Computed values

Task: estimate the r2SCAN+rVV10 result for potassium silver hafnium chloride (KAgHfCl6) in P-31c.
Answer: Pugh ratio (K/G) 3.63, longitudinal sound velocity 2.66 km s⁻¹, transverse sound velocity 1.19 km s⁻¹, mean sound velocity vm 1.35 km s⁻¹, Debye temperature θD 131 K and amorphous limit of the lattice thermal conductivity 0.30 W/mK

Q: What does DFT-r2SCAN give for EuMnOS in P6_3mc?
A: The Pugh ratio (K/G) is 2.15, the longitudinal sound velocity is 4.42 km s⁻¹, the transverse sound velocity is 2.36 km s⁻¹, the mean sound velocity vm is 2.64 km s⁻¹, the Debye temperature θD is 296 K and the amorphous limit of the lattice thermal conductivity is 0.72 W/mK.

Task: estimate the DFT-r2SCAN result for Nd5O4(TeO3)2Cl3 in C2/m.
Answer: Pugh ratio (K/G) 2.15, longitudinal sound velocity 4.14 km s⁻¹, transverse sound velocity 2.22 km s⁻¹, mean sound velocity vm 2.48 km s⁻¹, Debye temperature θD 279 K and amorphous limit of the lattice thermal conductivity 0.68 W/mK

Task: estimate the DFT-r2SCAN result for the Ca-Y-Zn compound Ca2YZn3 in Cmmm (remark: metallic, and in good metals electrons carry most of the heat).
Answer: Pugh ratio (K/G) 1.48, longitudinal sound velocity 4.46 km s⁻¹, transverse sound velocity 2.66 km s⁻¹, mean sound velocity vm 2.94 km s⁻¹, Debye temperature θD 305 K and amorphous limit of the lattice thermal conductivity 0.66 W/mK

Q: What does DFT-r2SCAN give for rubidium hafnium oxide (Rb4HfO4) in P-1?
A: The Pugh ratio (K/G) is 2.61, the longitudinal sound velocity is 3.29 km s⁻¹, the transverse sound velocity is 1.66 km s⁻¹, the mean sound velocity vm is 1.86 km s⁻¹, the Debye temperature θD is 195 K and the amorphous limit of the lattice thermal conductivity is 0.46 W/mK.

Q: What does DFT-r2SCAN give for cobalt indium germanide (Co4InGe6) in I-42m (remark: metallic, and in good metals electrons carry most of the heat)?
A: The Pugh ratio (K/G) is 2.02, the longitudinal sound velocity is 5.39 km s⁻¹, the transverse sound velocity is 2.94 km s⁻¹, the mean sound velocity vm is 3.28 km s⁻¹, the Debye temperature θD is 397 K and the amorphous limit of the lattice thermal conductivity is 1.0 W/mK.

Q: What does DFT-r2SCAN give for strontium zinc germanide (Sr3Zn4Ge4) in Immm (remark: metallic, and in good metals electrons carry most of the heat)?
A: The Pugh ratio (K/G) is 1.36, the longitudinal sound velocity is 4.52 km s⁻¹, the transverse sound velocity is 2.75 km s⁻¹, the mean sound velocity vm is 3.04 km s⁻¹, the Debye temperature θD is 321 K and the amorphous limit of the lattice thermal conductivity is 0.70 W/mK.

Q: What does DFT-r2SCAN give for Zr2TaMo3 in R-3m (remark: metallic, and in good metals electrons carry most of the heat)?
A: The Pugh ratio (K/G) is 2.91, the longitudinal sound velocity is 5.32 km s⁻¹, the transverse sound velocity is 2.58 km s⁻¹, the mean sound velocity vm is 2.90 km s⁻¹, the Debye temperature θD is 326 K and the amorphous limit of the lattice thermal conductivity is 0.83 W/mK.

Q: What does DFT-r2SCAN give for the Sc-Rh-Pd-Zn compound Sc4RhPd2Zn in R-3m (remark: metallic, and in good metals electrons carry most of the heat)?
A: The Pugh ratio (K/G) is 2.62, the longitudinal sound velocity is 5.12 km s⁻¹, the transverse sound velocity is 2.58 km s⁻¹, the mean sound velocity vm is 2.89 km s⁻¹, the Debye temperature θD is 330 K and the amorphous limit of the lattice thermal conductivity is 0.84 W/mK.

Q: What does DFT-r2SCAN give for the Y-Mg-Pd compound Y3Mg2Pd2 in Cmmm (remark: metallic, and in good metals electrons carry most of the heat)?
A: The Pugh ratio (K/G) is 2.24, the longitudinal sound velocity is 4.25 km s⁻¹, the transverse sound velocity is 2.25 km s⁻¹, the mean sound velocity vm is 2.51 km s⁻¹, the Debye temperature θD is 258 K and the amorphous limit of the lattice thermal conductivity is 0.58 W/mK.

Q: What does r2SCAN+U give for barium iron aluminum fluoride (Ba2Fe2AlF11) in P3_2?
A: The Pugh ratio (K/G) is 2.83, the longitudinal sound velocity is 4.25 km s⁻¹, the transverse sound velocity is 2.08 km s⁻¹, the mean sound velocity vm is 2.34 km s⁻¹, the Debye temperature θD is 290 K and the amorphous limit of the lattice thermal conductivity is 0.81 W/mK.

Q: What does r2SCAN+U give for FeRuO4 in I41md?
A: The Pugh ratio (K/G) is 2.38, the longitudinal sound velocity is 7.55 km s⁻¹, the transverse sound velocity is 3.92 km s⁻¹, the mean sound velocity vm is 4.38 km s⁻¹, the Debye temperature θD is 596 K and the amorphous limit of the lattice thermal conductivity is 1.8 W/mK.

Task: estimate the DFT-r2SCAN result for PdSbAs in P2_13 (remark: metallic, and in good metals electrons carry most of the heat).
Answer: Pugh ratio (K/G) 2.29, longitudinal sound velocity 4.58 km s⁻¹, transverse sound velocity 2.41 km s⁻¹, mean sound velocity vm 2.69 km s⁻¹, Debye temperature θD 292 K and amorphous limit of the lattice thermal conductivity 0.69 W/mK

Q: What does DFT-r2SCAN give for the Ba-Ca-Rh compound Ba2Ca3Rh2 in C2/m (remark: metallic, and in good metals electrons carry most of the heat)?
A: The Pugh ratio (K/G) is 1.98, the longitudinal sound velocity is 2.98 km s⁻¹, the transverse sound velocity is 1.64 km s⁻¹, the mean sound velocity vm is 1.82 km s⁻¹, the Debye temperature θD is 170 K and the amorphous limit of the lattice thermal conductivity is 0.34 W/mK.

Q: What does DFT-r2SCAN give for Gd3Al5O12 in Ia-3d?
A: The Pugh ratio (K/G) is 1.70, the longitudinal sound velocity is 7.43 km s⁻¹, the transverse sound velocity is 4.26 km s⁻¹, the mean sound velocity vm is 4.74 km s⁻¹, the Debye temperature θD is 632 K and the amorphous limit of the lattice thermal conductivity is 1.8 W/mK.

Q: What does DFT-r2SCAN give for CaYAuGa in P4mm (remark: metallic, and in good metals electrons carry most of the heat)?
A: The Pugh ratio (K/G) is 1.86, the longitudinal sound velocity is 3.83 km s⁻¹, the transverse sound velocity is 2.14 km s⁻¹, the mean sound velocity vm is 2.38 km s⁻¹, the Debye temperature θD is 248 K and the amorphous limit of the lattice thermal conductivity is 0.55 W/mK.

Q: What does DFT-r2SCAN give for the Ta-V-Co compound TaVCo2 in P4/mmm (remark: metallic, and in good metals electrons carry most of the heat)?
A: The Pugh ratio (K/G) is 2.20, the longitudinal sound velocity is 5.54 km s⁻¹, the transverse sound velocity is 2.95 km s⁻¹, the mean sound velocity vm is 3.30 km s⁻¹, the Debye temperature θD is 414 K and the amorphous limit of the lattice thermal conductivity is 1.1 W/mK.

Task: estimate the DFT-r2SCAN result for MnNiP4 in P2/m (remark: metallic, and in good metals electrons carry most of the heat).
Answer: Pugh ratio (K/G) 1.24, longitudinal sound velocity 8.34 km s⁻¹, transverse sound velocity 5.19 km s⁻¹, mean sound velocity vm 5.72 km s⁻¹, Debye temperature θD 723 K and amorphous limit of the lattice thermal conductivity 1.9 W/mK

Q: What does DFT-r2SCAN give for YMg2Au in Cmcm (remark: metallic, and in good metals electrons carry most of the heat)?
A: The Pugh ratio (K/G) is 2.79, the longitudinal sound velocity is 3.96 km s⁻¹, the transverse sound velocity is 1.95 km s⁻¹, the mean sound velocity vm is 2.19 km s⁻¹, the Debye temperature θD is 230 K and the amorphous limit of the lattice thermal conductivity is 0.54 W/mK.

Task: estimate the DFT-r2SCAN result for Mg7SiN6 in Ibam.
Answer: Pugh ratio (K/G) 1.44, longitudinal sound velocity 9.19 km s⁻¹, transverse sound velocity 5.52 km s⁻¹, mean sound velocity vm 6.10 km s⁻¹, Debye temperature θD 809 K and amorphous limit of the lattice thermal conductivity 2.2 W/mK

Q: What does DFT-r2SCAN give for the Sr-Zn-Al compound Sr2Zn5Al3 in P-4m2 (remark: metallic, and in good metals electrons carry most of the heat)?
A: The Pugh ratio (K/G) is 1.95, the longitudinal sound velocity is 4.53 km s⁻¹, the transverse sound velocity is 2.50 km s⁻¹, the mean sound velocity vm is 2.79 km s⁻¹, the Debye temperature θD is 302 K and the amorphous limit of the lattice thermal conductivity is 0.70 W/mK.

Q: What does DFT-r2SCAN give for the Hf-Mo-Zn compound Hf5MoZn4 in P4/mmm (remark: metallic, and in good metals electrons carry most of the heat)?
A: The Pugh ratio (K/G) is 2.14, the longitudinal sound velocity is 4.26 km s⁻¹, the transverse sound velocity is 2.28 km s⁻¹, the mean sound velocity vm is 2.55 km s⁻¹, the Debye temperature θD is 290 K and the amorphous limit of the lattice thermal conductivity is 0.72 W/mK.

Q: What does DFT-r2SCAN give for ordered Ga1.75Al0.25O3 in P-1?
A: The Pugh ratio (K/G) is 2.21, the longitudinal sound velocity is 7.23 km s⁻¹, the transverse sound velocity is 3.84 km s⁻¹, the mean sound velocity vm is 4.29 km s⁻¹, the Debye temperature θD is 586 K and the amorphous limit of the lattice thermal conductivity is 1.7 W/mK.

Q: What does DFT-r2SCAN give for yttrium niobium oxide (YNbO4) in P2/c?
A: The Pugh ratio (K/G) is 2.32, the longitudinal sound velocity is 6.77 km s⁻¹, the transverse sound velocity is 3.54 km s⁻¹, the mean sound velocity vm is 3.96 km s⁻¹, the Debye temperature θD is 512 K and the amorphous limit of the lattice thermal conductivity is 1.5 W/mK.